First-principles data

DFT (r2SCAN) run on Bi6HfO16P2 (C2) finished: powder d = 1.01 pm/V, largest d with pump and harmonic polarised alike = 1.59 pm/V, Miller ratio = 0.021 pm/V
DFT (r2SCAN) run on ordered Hg0.5Zn0.5S (Pmn2_1) finished: powder d = 35.2 pm/V, largest d with pump and harmonic polarised alike = 54.4 pm/V, Miller ratio = 0.156 pm/V
DFT (r2SCAN) run on Sb2O2(SO4) (P21212) finished: powder d = 0.82 pm/V, largest d with pump and harmonic polarised alike = 1.12 pm/V, Miller ratio = 0.046 pm/V
DFT (r2SCAN) run on Ge4SiS6 (Cc) finished: powder d = 9.22 pm/V, largest d with pump and harmonic polarised alike = 15.3 pm/V, Miller ratio = 0.035 pm/V
DFT (r2SCAN) run on Sn4Ca3SrO12 (Pm) finished: powder d = 0.36 pm/V, largest d with pump and harmonic polarised alike = 0.49 pm/V, Miller ratio = 0.014 pm/V
DFT (r2SCAN) run on GaAl3P4 (P-43m) finished: powder d = 18.8 pm/V, largest d with pump and harmonic polarised alike = 25.7 pm/V, refractive index = 2.799, Miller ratio = 0.059 pm/V
DFT (r2SCAN) run on Sc2(SeO3)3·3H2O (R3c) finished: powder d = 1.25 pm/V, largest d with pump and harmonic polarised alike = 2.89 pm/V, Miller ratio = 0.160 pm/V
DFT (r2SCAN) run on LuBiO3 (C2/c) finished: powder d = 0.00 pm/V, largest d with pump and harmonic polarised alike = 0.00 pm/V